Simulation summary

Task: estimate the DFT-LDA result for GeSiO4 (P2_1, monoclinic).
Answer: computed electronic band gap 3.9 eV